| formula | space group | system | theory | remark | result |
|---|---|---|---|---|---|
| GaSn2Y6 | P-62m | neutral antisite Ga on the Sn sublattice, 27-atom cell, from the pure elements | r2SCAN+rVV10 | - | defect formation energy 0.82 eV |
| NiTeS2 | R-3m | (11-20) surface, 3.4 Å film | PBEsol | - | density of states within about 0.2 eV of the Fermi level 0.679 states/eV per atom |
| ZrCuAl2 | P4/mmm | neutral Zr-on-Cu antisite, 32-atom cell | PBEsol | - | density of states within about 0.4 eV of the Fermi level 0.390 states/eV per atom |
| diiron silicide (11-20) | P-3m1 | 3.9 Å film | SOGGA | - | net moment 1.28 μB/atom |
| Cu6PdPt | P4/mmm | Mn replacing Pd, 1 in 4 | r2SCAN+rVV10 | doubtful: it includes the strain energy of another functional's geometry | substitution energy 0.21 eV |
| Sr4PbSe5 | I4/m | (100) surface, 4.9 Å film | r2SCAN | - | surface energy 0.56 J/m2 |
| MoNbW2 (110) | F-43m | 4.5 Å film | TASK | doubtful | density of states within about 0.2 eV of the Fermi level 0.736 states/eV per atom |
| Ag3In3Ni4 | P-3m1 | - | LDA | - | density of states within about 0.4 eV of the Fermi level 0.580 states/eV per atom |
| W5Al | C2/m | - | r2SCAN | - | density of states within about 0.4 eV of the Fermi level 0.495 states/eV per atom; shear modulus (Hill average) 130.4 GPa; Young's modulus (Hill average) 336.9 GPa; Poisson's ratio (Hill average) 0.292; longitudinal speed of sound in a polycrystal 5.157 km/s; transverse speed of sound in a polycrystal 2.797 km/s |
| Tl6SBr4 | P4/mnc | Cd substituting for Tl (site 1 of 2), 1 in 24 | r2SCAN+rVV10 | - | net spin moment of the cell 1 μB; largest spin moment on one atom 0.225 μB |
| CdNaO2Rb | C2/c | - | PBEsol | doubtful | mean electronic relative permittivity 3.879; long-wavelength refractive index (mean over directions) 1.970 |
| Ag5Al7 | Pm | Au replacing Ag (site 1 of 4), 1 in 10 | PBEsol | - | substitution energy -0.55 eV |
| BeS2Zn (11-20) | Cm | 5.4 Å film | MS1 | - | electron affinity 3.49 eV |
| AlAsGaSb | P1 | neutral antisite As on the Al sublattice (site 1 of 3), 36-atom cell | LDA | - | calculated gap between filled and empty levels 0.094 eV |
| AlN4NbW2 (11-20) | P3m1 | 4.5 Å film | r2SCAN | - | ionization energy 3.41 eV |
| MgMnBi2S4Br2 | C2/m | neutral Br-on-S antisite (3-fold site), 30-atom cell | HSE06 | not the ground state | calculated widest gap near the Fermi level 1.360 eV; calculated gap between filled and empty levels 0.545 eV; net spin moment of the cell 14 μB; largest spin moment on one atom 4.545 μB |
| Al2AuLaPt | - | (100)-oriented film, about 9 Å thick (on the ordered crystal's own axes) | HSEsol | - | calculated band gap 0.00 eV |
| Nb4Rh | R-3m | neutral C in an interstitial position, 35-atom cell | HSE06 | - | density of states within about 0.4 eV of the Fermi level 0.640 states/eV per atom |
| Cu5Pt2Rh | I4/mmm | neutral antisite Rh on the Cu sublattice (next to 6 Cu, 4 Pt and 2 Rh), 32-atom cell | HSE06 | - | density of states within about 0.4 eV of the Fermi level 0.531 states/eV per atom |
| beta-AuTi3 | - | Ni replacing Ti, 1 in 24 | r2SCAN | - | lattice constant a 5.065 Å; mean distance from the doped site to its 14 nearest neighbours 2.916 Å; change in volume per atom -1.100 % |
| HNSr (010) | Cmcm | 12.6 Å film | HSE06 | - | ionization energy 2.80 eV |
| Al3Ir | P6_3/mmc | Li replacing Ir, 12.5% Li | MS-B86bl | - | density of states within about 0.4 eV of the Fermi level 0.262 states/eV per atom |
| C9Ge5Si2 | Pm | - | vdW-DF | - | density of states within about 0.4 eV of the Fermi level 0.168 states/eV per atom |
| Ru2TaTi | Cmmm | neutral vacant Ta site (next to 8 Ru, 4 Ta and 2 Ti), 24-atom cell | r2SCAN | - | mean outward shift of the defect site's first shell of neighbours -0.022 Å; largest shift of a host atom 0.085 Å |
| Al4Rh3Ru | Pmmm | neutral antisite Ru on the Rh sublattice (site 1 of 2), 32-atom cell | r2SCAN+D3(BJ)-ATM | - | density of states within about 0.4 eV of the Fermi level 0.215 states/eV per atom |
| AuSe5Y6 | C2/m | - | PBEsol | - | energy of formation -1.72 eV/atom |
| InIrRhZn | P-43m | - | BEEF-vdW | - | energy of formation -0.27 eV/atom |
| MgCu2Zn6 | C2/m | - | PET-OMat-S (machine-learned potential) | - | volume 14.5 Å³/atom |
| La2Sb (101) | P4/nmm | 8.2 Å film | rev-vdW-DF2 | - | work function 2.73 eV |
| lithium niobite | P6_3/mmc | Fe replacing Nb, 1 in 8 | HSE06 | - | calculated widest gap near the Fermi level 0.286 eV; calculated gap between filled and empty levels 0.000 eV; net spin moment of the cell 3 μB; largest spin moment on one atom 3.448 μB |
| BiGaPt2Zr2 | I-42d | Tl replacing Ga, 1 in 4 | HSE06 | - | substitution energy 1.02 eV |
| Pd8SbTe2 | C2/m | - | r2SCAN | - | volume 17.2 Å³/atom |